- CuCoF5 (C2/c): r²SCAN+U bulk modulus B_0 36 GPa
- AgGa2O2(AsO4) (C2/c): DFT-r2SCAN zz component of the Ag electric-field-gradient tensor in its principal axis system -8.47 ×10²¹ V/m², asymmetry parameter of the electric field gradient at Ag 0.79, zz component of the Ga electric-field-gradient tensor in its principal axis system -4.55 ×10²¹ V/m², asymmetry parameter of the electric field gradient at Ga 0.61, Ga quadrupolar coupling magnitude 18.8 MHz, max. NQR freq. (Ga) 9.98 MHz
- Ba5(PO4)3Cl (P6_3/m): DFT-r2SCAN bulk modulus −V(∂P/∂V) 66.2 GPa
- Li2Rh (P6/mmm): DFT-r2SCAN visible light transmittance of a 10 nm film 19 %, spectral width of the hyperbolic regime 1.17 eV, mean interband ε″ (800–2500 nm) 12
- K3Cu2Br2Cl5 (I4/mmm): r²SCAN+rVV10 shortest Cu–Cl distance 2.39 Å, shortest Cu–Br distance 2.54 Å, shortest K–Cl distance 3.22 Å
- Cs2CrBr2Cl4 (Fmmm): r²SCAN+U+rVV10 zz component of the Cs electric-field-gradient tensor in its principal axis system 1.59 ×10²¹ V/m², asymmetry parameter of the electric field gradient at Cs 0.91, Cs quadrupolar coupling magnitude 0.132 MHz, max. NQR freq. (Cs) 0.026 MHz, zz component of the Cr electric-field-gradient tensor in its principal axis system -4.28 ×10²¹ V/m², asymmetry parameter of the electric field gradient at Cr 0.46
- ZrN (P63/mmc): DFT-r2SCAN ρλ along the worst axis 29.7 ×10⁻¹⁶ Ω m²
- U2Ru3Si5 (C2/c): DFT-r2SCAN DOS at E_F with SOC 0.60 per eV per atom